Crystal	Symmetry	System	Functional	Volume [Å^3/atom]
NbO₆RuSr₂	I4/m	-3% isotropic strain within the (001) plane	SevenNet-l3i5 (machine-learned potential)	13
ordered Hf₀.₂₅Ti₀.₇₅O₂	Immm	-	GFN1-xTB (tight binding)	10